formula, case, theory, remark, shortest Zn-O bond distance [Å], longest Zn–O bond length [Å], Zn–N bond length to the adsorbate [Å]
pristine wurtzite ZnO(10-10), "surface Zn atom (bonded to 3 O, and to N of the adsorbate; 0.3 Å above the adsorbate-free surface's top heavy atom) beside the adsorbed product of the step SiH3* → SiH2* + H* (earlier: SiH3(NiPr2) dissociates at its bond to NiPr2), coverage 0.75 per nm²", r2SCAN+rVV10, the product may have lower forms, 1.98, 2.17, 2.11